Task: estimate the TASK result for a •N≡Ga2Al dangling bond with an added F, near the interface of Si<sub>3</sub>N<sub>4</sub> on polar-face Al<sub>0.25</sub>Ga<sub>0.75</sub>N (1.1 Å deep in Al<sub>0.25</sub>Ga<sub>0.75</sub>N, interface 2, N-face (000-1) Al<sub>0.25</sub>Ga<sub>0.75</sub>N/Si<sub>3</sub>N<sub>4</sub>) (remark: one site in one model; a lower structure may be missing; the passivant doesn't stay bonded at the defect; the defect moves or rebonds away from this site; its depth differs with its charge; the same calculation in HSE06 missed its lab check).
Answer: thermodynamic charge transition level ε(-1/-2) referenced to the Al<sub>0.25</sub>Ga<sub>0.75</sub>N valence band maximum 1.65 eV

Q: What does HSE06 give for an N vacancy near the interface of SiO2 on the polar faces of Al0.25Ga0.75N (5.9 Å into the Al0.25Ga0.75N from interface 2, the N face, (000-1), of Al0.25Ga0.75N against SiO2, at a site bonded to 2 Al + 2 Ga) (remark: one site in one model; this method missed its lab check)?
A: The thermodynamic charge transition level ε(+1/0) referenced to the Al<sub>0.25</sub>Ga<sub>0.75</sub>N valence band maximum is 3.28 eV, the E<sub>C</sub> − E<sub>t</sub> (+1/0, Al<sub>0.25</sub>Ga<sub>0.75</sub>N) is 0.44 eV, the E(+1/0) − E<sub>V</sub>, with E<sub>V</sub> of amorphous SiO<sub>2</sub> is 4.24 eV, the trap level (+1/0) below E<sub>C</sub> of a-SiO<sub>2</sub> is 3.23 eV, the thermodynamic charge transition level ε(0/-1) referenced to the Al<sub>0.25</sub>Ga<sub>0.75</sub>N valence band maximum is 3.44 eV and the E<sub>C</sub> − E<sub>t</sub> (0/-1, Al<sub>0.25</sub>Ga<sub>0.75</sub>N) is 0.28 eV.

Q: What does TASK give for an N vacancy near the interface of Al2O3 on Al0.25Ga0.75N(0001) (1.5 Å into the Al0.25Ga0.75N from interface 1, the Ga face, (0001), of Al0.25Ga0.75N against Al2O3) (remark: one site in one model; the defect moves or rebonds away from this site; a lower state of another sort isn't counted; the same calculation in HSE06 missed its lab check)?
A: The thermodynamic charge transition level ε(+3/+1) referenced to the Al<sub>0.25</sub>Ga<sub>0.75</sub>N valence band maximum is 1.16 eV.